mBEEF predicts that the Nb$_2$GaC(11$\bar{2}$0) surface (#166) (d$_{slab}$ = 9.4 Å) (remark: doubtful: it includes the strain energy of another functional's geometry) has a specific surface energy of 2.29 J/m^2.
DFT (r2SCAN) predicts that the VAlO$_3$(100) surface (#11) (d$_{slab}$ = 9.8 Å) (remark: not the ground state) has a specific surface energy of 1.58 J/m^2.
DFT (r2SCAN) predicts that the ScZr$_2$N$_3$(10$\bar{1}$0) surface (#164) (d$_{slab}$ = 11.1 Å) has a specific surface energy of 3.13 J/m^2.
PET-OMat-S (machine-learned potential) predicts that the Y$_2$PTe(11$\bar{2}$0) surface (#194) (d$_{slab}$ = 4.1 Å) has a specific surface energy of 0.86 J/m^2.
hybrid DFT (HSE06) gives the Cd$_3$S$_2$Te(10$\bar{1}$0) surface (#186) (d$_{slab}$ = 7.4 Å) a specific surface energy of 0.23 J/m^2.
DFT (r2SCAN) gives the (110) surface of Y4ZnAl3 (P4/mmm) (7.5 Å film) a specific surface energy of 1.20 J/m^2.
DFT (r2SCAN) gives the Ni$_2$Cu(001) surface (#141) (d$_{slab}$ = 15.7 Å) a specific surface energy of 2.13 J/m^2.
DFT (r2SCAN) predicts that the BaPbCl$_4$(101) surface (#123) (d$_{slab}$ = 8.2 Å) has a specific surface energy of 0.19 J/m^2.
hybrid DFT (HSE06) predicts that the BaPt$_2$GeBi(100) surface (#11) (d$_{slab}$ = 19.1 Å) (remark: doubtful: it includes the strain energy of another functional's geometry) has a specific surface energy of 0.65 J/m^2.
DFT (PBEsol) gives the YGeBi(001) surface (#63) (d$_{slab}$ = 8.3 Å) a specific surface energy of 0.82 J/m^2.
rMS-RPBEl gives the Ta$_2$MoGa(110) surface (#123) (d$_{slab}$ = 9.4 Å) (remark: doubtful: it includes the strain energy of another functional's geometry) a specific surface energy of 2.07 J/m^2.
PET-OMat-S (machine-learned potential) gives the MgZrPdZn(110) surface (#216) (d$_{slab}$ = 4.6 Å) a specific surface energy of 1.27 J/m^2.